DFT results

* As4 S29 (P1): r²SCAN+rVV10 shear modulus G 4 GPa, Young's modulus (Y) 11 GPa
* B10 Bi5 O24 Tl1 (Pm): HSE06+D3 magnetization M 0.00 μB/atom
* hafnium tungsten sulfide HfW17S36 (P-6m2): optB86b-vdW magnetization M 0.00 μB/atom
* Au2 Ir2 K1 Os2 Sc3 Zr2 (P4/mmm): DFT (PBEsol) density ρ 11.29 g cm⁻³, E_hull (compound itself excluded from the hull) 92 meV/atom, density of states at the Fermi level 0.46 per eV per atom
* gallium aluminum bismuth arsenide Ga7Al7BiAs13 (R3): r²SCANh calculated VBM–CBM gap 1.67 eV
* CuAl3PN5 (P21), (10-2) surface: r2SCAN meta-GGA ionisation energy 4.33 eV
* Ba1 Ca1 Mg1 Mo1 O6(2-1-16) (R3): r2SCAN meta-GGA surface energy γ 1.17 J m⁻²
* La-Ni-Cu compound La2NiCu2 (Cmcm), (010)-oriented surface: RPBE RPBE E_ads(N2, molecular) -0.89 eV
* gadolinium thorium uranium oxide Gd2Th2UO10 (R-3m): HSE06 hybrid DFT calculated E_g (direct) 3.11 eV
* zinc titanium nitride Zn2Ti4N3 (P-3m1), (0001)-oriented surface: r2SCAN meta-GGA surface energy γ 1.08 J m⁻²
* Ag1 O3 Sb1 (R-3c): r2SCAN meta-GGA magnetization M 0.00 μB/atom
* niobium molybdenum sulfide NbMo6S8 (P-1): r2SCAN meta-GGA shear modulus G 35 GPa, Young's modulus (Y) 90 GPa
* Hf3 N3 Sb1 (C2/m): r2SCAN meta-GGA magnetization M 0.00 μB/atom
* C2 Hf3 Sb1 Sn1 (R3m): r2SCAN meta-GGA bulk modulus B_0 58 GPa
* C5 N4 Np4 Zr5(110) (I4/mmm): r2SCAN meta-GGA work function 2.29 eV
* CaSn2As2 (R-3m): r²SCAN+rVV10 atomic volume 25.9 Å³ per atom